First-principles data

formula  symmetry  system  theory  remark  net spin moment [Bohr magnetons per atom]  experimental value
Ca2 F18 Mn7  P-1, triclinic  -  r²SCAN  -  0.18  -
Mo1 Re1 Te4  P-6m2, hexagonal  -  rSCAN  -  0.16  -
C2 Mn1 N2 S2  -  atomically thin sheet, lattice fixed to that of CoC2N2S2  LDA  -  0.14  -
Cu3Au-type Ni3Mn  -  biaxial ε∥ = +0.5%, (111) plane  GGA-PBEsol  -  1.14  unstrained Ni3Mn (Cu3Au type (L1_2), Pm-3m): saturation moment per atom = 1.02 μB
Au1 Gd1 In1  P-62m, hexagonal  -  WC  -  2.38  -
Ni1 Rh1  R-3m, rhombohedral  -  revTPSS  -  0.59  -
Co1 Cu1 Ni1 Ru1  F-43m, cubic  -  vdW-DF-cx  -  0.89  -
Ba2 Mn1 Ni1 O6  P4/mmm, tetragonal  uniaxially strained by +1% along [110], zero transverse strain  GGA-PBE  -  0.41  -
As1 Cd1 Cl1 Mn1  P3m1, trigonal  lattice fixed to that of CdZnAsCl  PBE+D3(BJ)  -  1.25  -
infinite-layer SrFeO2  P4/mmm, tetragonal  ferromagnetic (001) planes stacked antiferromagnetically  GGA-PBE  -  0.00  -
Fe4 Mn1 Ta1  P-6m2, hexagonal  -  GGA-PBE  -  1.57  -
Gd3Ag2Al7  R-3m  -  PBE+U  -  1.85  -
Co1 Mn1 O6 Y2  P-6m2, hexagonal  biaxial ε∥ = -2%, (11-20) plane  r²SCAN  not the ground state; doubtful: the cells may differ in a second way, such as a distortion that only some of them made, so their differences needn't come from the stated change  0.60  -
Ba2 O6 Ru1 Ti1  Fm-3m, cubic  -  GGA-PBE  -  0.20  -
MnTe  P63/mmc  +1.5% biaxial strain in the (11-20) plane  HSE  -  0.00  -
CoAl  Pm-3m  on the lattice of RuAl  GGA-PBEsol  -  0.00  -